[HSE06 on r²SCAN geometries] cubic GaAs (gallium arsenide) in F-43m, Bi_As at the As core of the Lomer edge dislocation, Burgers vector 1/2⟨110⟩, line along ⟨110⟩, glide plane (001), core structure: 5/7 ring, one defect per 16.0 Å of line (remark: the same calculation in r2SCAN missed its lab check in Si; the crystal between the cell's cores is strongly sheared): binding energy to the dislocation (positive = attractive) at a Fermi level 0.28 eV above the VBM = 0.58 eV, binding energy to the dislocation (positive = attractive) at a Fermi level 0.69 eV above the VBM = 0.58 eV
[RPBE on PBEsol geometries] cubic Ta (tantalum) in Im-3m, He interstitial at the 1/2⟨111⟩ edge dislocation, b = 1/2⟨111⟩, line direction ⟨112⟩, slip plane (110), defect spacing of 8.0 Å along the line (remark: the same calculation in r2SCAN missed its lab check): binding energy to the dislocation (positive = attractive) = 0.72 eV
[DFT (r2SCAN)] cubic GaP (gallium phosphide) in F-43m, Mg_Ga at the Ga core of the Lomer edge dislocation, Burgers vector 1/2⟨110⟩, line along ⟨110⟩, glide plane (001), core structure: 5/7 ring, one defect per 15.4 Å of line (remark: this method missed its lab check in Si; includes the potential of a charged line, which depends on the cell; the crystal between the cell's cores is strongly sheared): binding energy to the dislocation in charge state -1 (positive = attractive) = 0.49 eV
[r²SCAN on PBEsol geometries] Ag in Fm-3m, interstitial F at the 1/2⟨110⟩ edge dislocation, Burgers vector 1/2⟨110⟩, line along ⟨112⟩, glide plane (111), one defect per 9.9 Å of line (remark: this method missed its lab check): binding energy to the dislocation (positive = attractive) = 0.66 eV
[DFT (r2SCAN)] cubic Ge (germanium) in Fd-3m, Ge-site C at a perfect (undissociated) screw dislocation, Burgers vector 1/2⟨110⟩, line along ⟨110⟩, core structure: glide set, reconstructed with a double period, one defect per 16.1 Å of line (remark: this method missed its lab check in Si): binding energy to the dislocation (positive = attractive) at a Fermi level 0.05 eV above the VBM = 0.28 eV, binding energy to the dislocation (positive = attractive) at a Fermi level 0.15 eV above the VBM = 0.28 eV
[DFT (r2SCAN)] cubic SiC (silicon carbide) in F-43m, Mo_Si substitutional defect at a 90° Shockley partial with C core, Burgers vector 1/6⟨112⟩, line along ⟨110⟩, glide plane (111), core structure: glide set, with the double-period reconstruction, one defect per 12.3 Å of line (remark: this method missed its lab check in Si): binding energy to the dislocation (positive = attractive) at a Fermi level 0.52 eV above the VBM = 1.32 eV, binding energy to the dislocation (positive = attractive) at a Fermi level 1.72 eV above the VBM = 1.86 eV
[HSE06 on r²SCAN geometries] C in Fd-3m, interstitial O at the 30° Shockley partial, Burgers vector 1/6⟨112⟩, line along ⟨110⟩, glide plane (111), core structure: glide set, with its core atoms paired along the line, one defect per 10.1 Å of line (remark: the same calculation in r2SCAN missed its lab check in Si): binding energy to the dislocation (positive = attractive) at a Fermi level 0.07 eV above the VBM = 4.98 eV, binding energy to the dislocation (positive = attractive) at a Fermi level 5.13 eV above the VBM = 4.98 eV
[RPBE on PBEsol geometries] cubic Au (gold) in Fm-3m, Au-site Fe impurity at the 60° dislocation (b = 1/2⟨110⟩), b = 1/2⟨110⟩, line direction ⟨110⟩, slip plane (111), defect spacing of 8.7 Å along the line (remark: the same calculation in r2SCAN missed its lab check in other metals): binding energy to the dislocation (positive = attractive) = 0.05 eV